HSE06 run on WMoS4, sheet, -1% biaxial strain in its plane finished: calculated band gap = 2.36 eV